DFT results

- Ca/Hf co-doped BaTiO3 perovskite (1 Ca replacing Ba and 1 Hf replacing Ti per 8 f.u.), single SQS, zero stress, space group R3m, pseudocubic axes a ≤ b ≤ c: LDA (remark: the same calculation in r2SCAN+rVV10 missed its lab check; the cell is polar, so this may be a frozen ferroelectric's response) soft-mode frequency along the a axis 54 cm⁻¹, soft-mode frequency along the b axis 54 cm⁻¹, wavenumber of the soft transverse optical phonon polarised along c 54 cm⁻¹, soft-mode fraction of the ionic dielectric constant along a 0.39, soft-mode fraction of the ionic dielectric constant along b 0.39, fraction of the c-axis ionic permittivity due to the soft mode 0.39
- rock-salt-structured ZnO with Zn-site Be substitution (4 in 16 f.u.), one SQS realization, zero-stress geometry, s.g. P1, a ≤ b ≤ c in pseudocubic notation: LDA (remark: the same calculation in r2SCAN+rVV10 missed its lab check; the rock-salt cell is probably only metastable; the rock-salt cell is far from its ideal form; functionals give different forms of the rock-salt cell) soft-mode frequency along the a axis 58 cm⁻¹, soft-mode frequency along the b axis 74 cm⁻¹, wavenumber of the soft transverse optical phonon polarised along c 58 cm⁻¹, soft-mode fraction of the ionic dielectric constant along a 0.18, soft-mode fraction of the ionic dielectric constant along b 0.25, fraction of the c-axis ionic permittivity due to the soft mode 0.18
- perovskite (BaZrO3)_8 cell with 1 O missing and Y occupying 2 of the Zr positions, lowest-energy arrangement found, fully relaxed cell, space group Pmm2, pseudocubic a ≤ b ≤ c: PBEsol (remark: the same calculation in r2SCAN+rVV10 missed its lab check; the cell is polar, so this may be a frozen ferroelectric's response) soft-mode frequency along the a axis 91 cm⁻¹, soft-mode frequency along the b axis 78 cm⁻¹, wavenumber of the soft transverse optical phonon polarised along c 131 cm⁻¹, soft-mode fraction of the ionic dielectric constant along a 0.26, soft-mode fraction of the ionic dielectric constant along b 0.11, fraction of the c-axis ionic permittivity due to the soft mode 0.16
- TiO2:Gd,F (rutile, 1 Gd_Ti + 1 F_O in 16 f.u.), space group Cm, lowest-energy configuration sampled, fully relaxed at zero pressure, a ≤ b in the parent rutile frame: PBEsol (remark: the same calculation in r2SCAN+rVV10 missed its lab check; the rutile cell can't hold a distortion that may lower it; the cell is polar, so this may be a frozen ferroelectric's response; undoped rutile TiO2 comes out much too soft) soft-mode frequency along the a axis 53 cm⁻¹, soft-mode frequency along the b axis 53 cm⁻¹, wavenumber of the soft transverse optical phonon polarised along c 61 cm⁻¹, soft-mode fraction of the ionic dielectric constant along a 0.18, soft-mode fraction of the ionic dielectric constant along b 0.15, fraction of the c-axis ionic permittivity due to the soft mode 0.42
- perovskite polymorph of KTaO3, (111) epitaxial film at a biaxial misfit strain of -2%, R-3m phase, pseudocubic axes chosen so that a ≤ b ≤ c: PBEsol (remark: the same calculation in r2SCAN+rVV10 missed its lab check; r2SCAN+rVV10 missed a lab check of how strain shifts anatase's soft mode; the soft mode is very sensitive to the pseudopotentials) soft-mode frequency along the a axis 98 cm⁻¹, soft-mode frequency along the b axis 98 cm⁻¹, wavenumber of the soft transverse optical phonon polarised along c 98 cm⁻¹, soft-mode fraction of the ionic dielectric constant along a 0.40, soft-mode fraction of the ionic dielectric constant along b 0.40, fraction of the c-axis ionic permittivity due to the soft mode 0.40
- Ba-substituted perovskite SrTiO3 (4 Ba on Sr sites per 8 formula units), one quasi-random cell, (111) film at 0% biaxial strain, space group Cc, pseudocubic axes a ≤ b ≤ c: LDA (remark: the same calculation in r2SCAN+rVV10 missed its lab check; for one orientation of the dopants; the cell is polar, so this may be a frozen ferroelectric's response; r2SCAN+rVV10 missed a lab check of how strain shifts anatase's soft mode; omits the quantum motion that keeps real SrTiO3 non-polar) soft-mode frequency along the a axis 82 cm⁻¹, soft-mode frequency along the b axis 82 cm⁻¹, wavenumber of the soft transverse optical phonon polarised along c 82 cm⁻¹, soft-mode fraction of the ionic dielectric constant along a 0.53, soft-mode fraction of the ionic dielectric constant along b 0.14, fraction of the c-axis ionic permittivity due to the soft mode 0.14
- rutile TiO2 with 1 In for Ti and 1 P for Ti in 16 formula units, lowest arrangement found, stress-free, space group Cm, the ideal rutile cell's axes a ≤ b: LDA (remark: the same calculation in r2SCAN+rVV10 missed its lab check; the cell is polar, so this may be a frozen ferroelectric's response; undoped rutile TiO2 comes out much too soft) soft-mode frequency along the a axis 60 cm⁻¹, soft-mode frequency along the b axis 60 cm⁻¹, wavenumber of the soft transverse optical phonon polarised along c 137 cm⁻¹, soft-mode fraction of the ionic dielectric constant along a 0.40, soft-mode fraction of the ionic dielectric constant along b 0.40, fraction of the c-axis ionic permittivity due to the soft mode 0.16
- perovskite BaZrO3 with 1 Zn_Zr and 2 Ta_Zr substitutions in 8 formula units, lowest-energy config. found, stress = 0, SG P4/m, pseudocubic a ≤ b ≤ c: LDA (remark: the same calculation in r2SCAN+rVV10 missed its lab check) soft-mode frequency along the a axis 116 cm⁻¹, soft-mode frequency along the b axis 74 cm⁻¹, wavenumber of the soft transverse optical phonon polarised along c 74 cm⁻¹, soft-mode fraction of the ionic dielectric constant along a 0.22, soft-mode fraction of the ionic dielectric constant along b 0.20, fraction of the c-axis ionic permittivity due to the soft mode 0.20
- a (110) superlattice of perovskite BaTiO3 and CaTiO3, 1 and 1 cation planes in turn, stress-free, space group Amm2, pseudocubic axes a ≤ b: PBEsol (remark: the same calculation in r2SCAN+rVV10 missed its lab check; functionals give different forms of the perovskite cell; the cell is polar, so this may be a frozen ferroelectric's response) soft-mode frequency along the a axis 210 cm⁻¹, soft-mode frequency along the b axis 194 cm⁻¹, wavenumber of the soft transverse optical phonon polarised along c 157 cm⁻¹, soft-mode fraction of the ionic dielectric constant along a 0.35, soft-mode fraction of the ionic dielectric constant along b 0.57, fraction of the c-axis ionic permittivity due to the soft mode 0.10